DFT results

Crystal  Space group  System  Method  Result
Pt4CuGa  C2/m  (100) surface, 22.0 Å film  optPBE-vdW  near-Fermi-level density of states (DOS, window half-width ≈ 0.2 eV) 0.610 states/eV per atom
β-W  -  substitutional copper dopant (12-fold site), 1 in every 32 substituted  r2SCAN  near-Fermi-level density of states (DOS, window half-width ≈ 0.4 eV) 0.425 states/eV per atom
Mg2Zn3SSe4  R3m  (11-20) surface, 8.0 Å film  r2SCAN  ⟨d_NN⟩ 2.402 Å; film thickness t from the outermost nuclear positions 6.714 Å; shortest interatomic distance 2.256 Å
PbSnS₂  P3̄m1, No. 164  (101̄0) slab, 8.3 Å thick  PBEsol  E_vac − E_CBM 4.1 eV